Simulation summary

Compound & Space group & System & Theory & Density of states within about 0.4 eV of the Fermi level [states/eV per atom] \\
\hline
MgScAu2Si2 & P-6m2, #187 & neutral Au_Sc defect, 24-atom host supercell & HSE12s & 0.243 \\
BaSr2Zn & C2/m, #12 & - & r2SCAN+D3(BJ)-ATM & 0.953 \\